Task: estimate the DD-PBE0 on HSE06 geometries result for Au on Hf's site in HfZrO4 (Pc) (polar orthorhombic phase, Hf and Zr in alternate (001) planes, charge 0, spin 1/2, about C1 symmetry, nucleus: O with 2 Hf at 2.04 to 2.12 Å and 1 Zr at 2.16 Å, 2.52 Å from the atom with the most spin).
Answer: a_iso(¹⁷O) -10.2 MHz, axial component of the ¹⁷O hyperfine tensor, (A∥ − A_iso)/2 -9.22 MHz, electric quadrupole interaction constant eQV_zz/h of O-17 1.41 MHz and net spin within the atom's Voronoi cell 0.054 electrons

Q: What does r2SCAN on HSE06 geometries give for Ti on Zr's site next to a vacancy of O in monoclinic ZrO2 (P21/c) (charge -1, spin 1/2, on the O site with 3 Zr at a mean 2.09 Å, about C1 symmetry, nucleus: O with 3 Zr at 2.12 to 2.20 Å and 1 Ti at 2.40 Å, 2.4 Å from the atom with the most spin) (remark: in a test radical the isotropic part was over 25% off the all-electron value)?
A: The a_iso(¹⁷O) is -8.14 MHz and the axial component of the ¹⁷O hyperfine tensor, (A∥ − A_iso)/2 is -0.76 MHz.

Q: What does DD-PBE0 on HSE06 geometries give for Zr on Hf's site next to interstitial Cu in monoclinic HfO2 (P21/c) (charge 0, spin 1/2, about C1 symmetry, nucleus: O with 3 Hf at 2.10 to 2.29 Å, 1 Cu at 2.19 Å and 1 Zr at 2.24 Å, 2.24 Å from the atom with the most spin) (remark: this charge is never the stable one)?
A: The a_iso(¹⁷O) is -40.8 MHz, the axial component of the ¹⁷O hyperfine tensor, (A∥ − A_iso)/2 is -10.1 MHz, the electric quadrupole interaction constant eQV_zz/h of O-17 is 1.29 MHz and the net spin within the atom's Voronoi cell is 0.072 electrons.

Q: What does PBEsol on HSE06 geometries give for the La_Al–H_i pair in α-Al2O3 (R-3c) (charge 0, spin 1/2, about C1 symmetry, nucleus: O with 4 Al at 1.85 to 1.98 Å and 1 H at 2.08 Å, 2.08 Å from the atom with the most spin) (remark: this charge is never the stable one)?
A: The a_iso(¹⁷O) is -33.0 MHz, the axial component of the ¹⁷O hyperfine tensor, (A∥ − A_iso)/2 is -8.41 MHz, the electric quadrupole interaction constant eQV_zz/h of O-17 is 2.04 MHz and the net spin within the atom's Voronoi cell is 0.049 electrons.

Task: estimate the r2SCAN on HSE06 geometries result for S on O's site next to Zr on Si's site in α-quartz SiO2 (P3221) (charge -1, spin 1/2, about C1 symmetry, nucleus: O with 2 Si at 1.60 to 1.63 Å, 3.64 Å from the atom with the most spin) (remark: in a test radical the isotropic part was over 25% off the all-electron value).
Answer: a_iso(¹⁷O) -36.3 MHz and axial component of the ¹⁷O hyperfine tensor, (A∥ − A_iso)/2 -1.64 MHz

Q: What does PBEsol on HSE06 geometries give for the Li_Mg–V_Mg pair in MgO (Fm-3m) (charge -1, spin 1, about C2v symmetry, nucleus: O with 4 Mg at 2.10 to 2.20 Å and 1 Li at 2.22 Å, with the most spin, mean of 2 alike)?
A: The a_iso(¹⁷O) is -13.2 MHz, the axial component of the ¹⁷O hyperfine tensor, (A∥ − A_iso)/2 is -36.8 MHz, the electric quadrupole interaction constant eQV_zz/h of O-17 is -8.95 MHz and the net spin within the atom's Voronoi cell is 0.553 electrons.

Q: What does DD-PBE0 on HSE06 geometries give for the Si_Hf–H_i pair in HfSiO4 (I4_1/amd) (charge +2, spin 1/2, about C1 symmetry, nucleus: O with 1 Si at 1.67 Å and 1 Hf at 2.15 Å, with the most spin)?
A: The a_iso(¹⁷O) is -49.9 MHz, the axial component of the ¹⁷O hyperfine tensor, (A∥ − A_iso)/2 is -119 MHz, the electric quadrupole interaction constant eQV_zz/h of O-17 is -13.0 MHz and the net spin within the atom's Voronoi cell is 0.765 electrons.

Task: estimate the PBEsol on HSE06 geometries result for Al on Ti's site next to interstitial H in rutile TiO2 (P42/mnm) (charge -1, spin 1/2, about C1 symmetry, nucleus: O with 3 Ti at 1.87 to 2.03 Å, 2.03 Å from the atom with the most spin, the lower in isotropic coupling's size of 2 such).
Answer: a_iso(¹⁷O) 3.72 MHz, axial component of the ¹⁷O hyperfine tensor, (A∥ − A_iso)/2 -1.75 MHz and net spin within the atom's Voronoi cell 0.010 electrons